Simulation summary

Compound & Symmetry & System & experiment & Functional & Result \\
\hline
BeCuAgSiS4 & I-4 & - & - & r2SCAN & density 3.907 g/cm³; avg. NN distance r$_{NN}$ 2.217 Å; lattice parameter along the a axis 5.041 Å; c 11.26 Å; mean separation ⟨d⟩ between copper and its 4 closest neighbors 2.316 Å; mean separation ⟨d⟩ between silver and its 4 closest neighbors 2.482 Å \\
LaYAg2 & Amm2 & - & - & r2SCAN & density 6.892 g/cm³; avg. NN distance r$_{NN}$ 3.055 Å; lattice parameter along the a axis 4.881 Å; unit-cell parameter b 3.905 Å; c 11.21 Å; ⟨d$_{NN}$⟩ (Ag site, 9-fold coordination) 3.137 Å \\
B1 MgSe & - & +2.4% uniaxial strain parallel to [001] & unstrained MgSe (rock salt, Fm-3m): density 4.21 g/cm³ & r2SCAN & density 4.150 g/cm³; avg. NN distance r$_{NN}$ 2.718 Å; minimum distance from Mg to its nearest neighbors 2.718 Å; longest Mg–X distance (X = first-shell neighbor) 2.797 Å; average Poisson strain -0.518 % \\
Sc$_2$AlN$_3$ & Pmmm & - & - & PBEsol & density 4.248 g/cm³; avg. NN distance r$_{NN}$ 2.146 Å; lattice parameter along the a axis 3.071 Å; unit-cell parameter b 4.393 Å; c 9.210 Å; ⟨d$_{NN}$⟩ (Al site, 6-fold coordination) 2.152 Å \\
ScPtZn & P$\bar{6}$2m & - & - & r2SCAN & density 9.790 g/cm³; avg. NN distance r$_{NN}$ 2.669 Å; lattice parameter along the a axis 7.019 Å; c 3.643 Å; ⟨d$_{NN}$⟩ (Zn site, 10-fold coordination) 2.870 Å \\
PbSi$_2$CGe$_2$ & Cm & - & - & r2SCAN & density 5.711 g/cm³; avg. NN distance r$_{NN}$ 2.207 Å; mean separation ⟨d⟩ between lead and its 3 closest neighbors 2.368 Å \\
Cs$_2$InGaH$_4$ & Amm2 & - & - & r2SCAN & density 3.840 g/cm³; avg. NN distance r$_{NN}$ 2.063 Å; lattice parameter along the a axis 4.943 Å; unit-cell parameter b 6.123 Å; c 12.98 Å; ⟨d$_{NN}$⟩ (Cs site, 6-fold coordination) 3.071 Å \\
CaGa$_2$Si$_2$ & P6$_3$/mmc & - & - & PBEsol & density 3.848 g/cm³; avg. NN distance r$_{NN}$ 2.599 Å; lattice parameter along the a axis 4.258 Å; c 12.95 Å; ⟨d$_{NN}$⟩ (Ga site, 4-fold coordination) 2.501 Å \\
InB4PAs4 & I-4 & - & - & r2SCAN & density 5.233 g/cm³; avg. NN distance r$_{NN}$ 2.106 Å; lattice parameter along the a axis 7.867 Å; c 5.012 Å; mean separation ⟨d⟩ between arsenic and its 3 closest neighbors 2.116 Å \\
MgTiN2 & R-3m & - & - & r2SCAN & density 4.257 g/cm³; avg. NN distance r$_{NN}$ 2.110 Å; lattice parameter along the a axis 3.010 Å; c 14.94 Å; ⟨d$_{NN}$⟩ (Ti site, 6-fold coordination) 2.080 Å \\
AgZnVS$_3$O & P1 & - & - & PBEsol & density 3.824 g/cm³; avg. NN distance r$_{NN}$ 2.029 Å; lattice parameter along the a axis 5.337 Å; unit-cell parameter b 5.728 Å; c 6.077 Å; mean separation ⟨d⟩ between oxygen and its 2 closest neighbors 1.805 Å \\
yavapaiite-type BaGeP$_2$O$_8$ & C2/m & - & - & HSE06 & density 4.210 g/cm³; avg. NN distance r$_{NN}$ 1.655 Å; lattice parameter along the a axis 8.053 Å; unit-cell parameter b 5.072 Å; c 7.746 Å; β angle of the conventional unit cell 94.39 degrees \\
Ru2GeO & R3m & - & - & r2SCAN & density 9.134 g/cm³; avg. NN distance r$_{NN}$ 2.216 Å; lattice parameter along the a axis 2.866 Å; c 22.30 Å; ⟨d$_{NN}$⟩ (Ru site, 3-fold coordination) 2.216 Å \\
Ti2AlSi & P4/mmm & - & - & r2SCAN & density 4.179 g/cm³; avg. NN distance r$_{NN}$ 2.753 Å; lattice parameter along the a axis 3.894 Å; c 3.952 Å; ⟨d$_{NN}$⟩ (Si site, 12-fold coordination) 2.767 Å \\
SrN3F & P21/m & - & - & r2SCAN & density 3.423 g/cm³; avg. NN distance r$_{NN}$ 1.679 Å; lattice parameter along the a axis 5.572 Å; unit-cell parameter b 3.910 Å; c 6.724 Å; β angle of the conventional unit cell 100.1 degrees \\
BaAg$_2$InSn & I$\bar{4}$m2 & - & - & r2SCAN & density 7.225 g/cm³; avg. NN distance r$_{NN}$ 2.993 Å; ⟨d$_{NN}$⟩ (Ag site, 5-fold coordination) 2.853 Å \\
Y$_2$TiAl$_9$ & P$\bar{3}$m1 & - & - & r2SCAN & density 3.636 g/cm³; avg. NN distance r$_{NN}$ 2.851 Å; lattice parameter along the a axis 5.872 Å; c 7.165 Å; mean separation ⟨d⟩ between yttrium and its 12 closest neighbors 2.960 Å; mean separation ⟨d⟩ between titanium and its 12 closest neighbors 2.882 Å \\
LaAu$_3$Cu$_2$ & P6/mmm & - & - & r2SCAN & density 12.55 g/cm³; avg. NN distance r$_{NN}$ 2.731 Å; lattice parameter along the a axis 5.630 Å; c 4.129 Å; ⟨d$_{NN}$⟩ (Au site, 8-fold coordination) 2.721 Å \\
LaInAlGe$_2$ & P3m1 & - & - & PBEsol & density 5.965 g/cm³; avg. NN distance r$_{NN}$ 2.747 Å; lattice parameter along the a axis 4.458 Å; c 6.889 Å; ⟨d$_{NN}$⟩ (La site, 6-fold coordination) 3.127 Å \\
CdS & P3$_1$21 & - & CdS (P63mc): density 4.8 g/cm³ (Ag-activated scintillator) & PBEsol & density 5.459 g/cm³; c 9.436 Å; ⟨d$_{NN}$⟩ (S site, 4-fold coordination) 2.551 Å \\
V$_4$InAlC$_2$ & P$\bar{6}$m2 & - & - & r2SCAN & density 6.114 g/cm³; avg. NN distance r$_{NN}$ 2.217 Å; lattice parameter along the a axis 2.949 Å; c 13.33 Å; ⟨d$_{NN}$⟩ (Al site, 12-fold coordination) 2.844 Å \\
Ta2Nb2AsN3 & Pmm2 & - & - & r2SCAN & density 11.12 g/cm³; avg. NN distance r$_{NN}$ 2.300 Å; lattice parameter along the a axis 2.984 Å; unit-cell parameter b 3.032 Å; c 10.97 Å; ⟨d$_{NN}$⟩ (N site, 6-fold coordination) 2.278 Å \\
K$_4$NiSb$_2$S$_8$ & P$\bar{1}$ & - & - & HSE06 & density 2.652 g/cm³; avg. NN distance r$_{NN}$ 2.538 Å; lattice parameter along the a axis 6.664 Å; unit-cell parameter b 7.168 Å; c 9.557 Å; ⟨d$_{NN}$⟩ (Sb site, 4-fold coordination) 2.334 Å \\
HfIn$_5$ & Cmmm & - & - & r2SCAN & density 8.861 g/cm³; avg. NN distance r$_{NN}$ 3.086 Å; lattice parameter along the a axis 4.382 Å; unit-cell parameter b 14.85 Å; c 4.333 Å; ⟨d$_{NN}$⟩ (In site, 12-fold coordination) 3.240 Å \\